- MoAlB MAB phase, neutral Mo vacancy, 30-atom simulation cell: PBE electronic DOS in a window of about ±0.4 eV centered on the Fermi energy 0.291 states/eV per atom